Within derived from HSE06 under pressure (with r2SCAN+rVV10's cells and pressures), Ho3ScO6 in No. 206 (remark: 4f levels left out) is found to have a magnitude of the derivative of the HSE06 energy gap with respect to ln V of 2.75 eV.